Q: What does RPBE give for the Si vacancy on the Mo/Si-terminated (110) surface of C11b MoSi$_{2}$ (ideal cut) (remark: the same calculation in r2SCAN missed its lab check on pure metals' adatoms; this ideal face wouldn't be stable in equilibrium; may not be converged with the cell's size)?
A: The E$_{f}$ + E$_{m}$, diffusion ∥ [-110], stoichiometric, 300 °C is 1.57 eV and the sum of formation and migration energies for diffusion across [-110], stoichiometric composition at 300 °C is 1.59 eV.